| Compound | Symmetry | Functional | Energy of formation [eV/atom] |
|---|---|---|---|
| Rb3Ce3InSe8 | R-3m, #166 | r2SCAN+rVV10 | -1.69 |